Calculated properties

With DFT-r2SCAN, we obtain for an O atom (bonded to 1 In, 1 Ga and 1 Zn; 3.09 Å from the defect) at interstitial H (charge +1; as a hydroxyl; nearest metals Ga at 2.3 Å, Zn at 2.6 Å, Zn at 2.9 Å, Zn at 3.6 Å and Zn at 3.6 Å) in amorphous InGaZnO4 with a low mass density of 5.53 g cm⁻³ (remark: not checked against measurements; a learned potential made the glass; includes a lasting rearrangement of the glass; without the cell's charged background, about 0.2 eV higher per unit of positive charge; with the core hole its sign may differ) an O 1s binding energy shift in the initial-state approximation, relative to the O mean in the pristine film of -0.53 eV and an initial-state O 1s core-level binding energy shift relative to the same atom in the defect-free structure of -0.06 eV.

Calculations on an oxygen–oxygen defect pair (O_i–O_i) in α-quartz SiO2 (space group P3221, trigonal) (charge +1, spin 1/2, about C2 symmetry, nucleus: Si with 4 O at 1.60 to 1.64 Å, 2.75 Å from the atom with the most spin, mean of 2 alike) with DFT-HSE06 (remark: the isotropic part lacks core polarization) yield an isotropic part of the ²⁹Si hyperfine tensor of -0.47 MHz and a silicon-29 dipolar hyperfine coupling constant (A∥ − A_iso)/2 of -0.53 MHz.